Calculated properties

compound  system  functional  remark  apparent activation energy relative to the gas-phase reactant [eV]
reaction SiH2I2* → SiHI2* + H* on Si-terminated PtSi(011) (axes b < a < c) precovered with 3.8 CH3 per nm²  simulation cell of 1.58 nm² in the surface plane  r2SCAN+rVV10//rev-vdW-DF2  the same calculation in rev-vdW-DF2 missed its lab check on clean surfaces' barriers; any barrier to entering the layer is left out  -0.41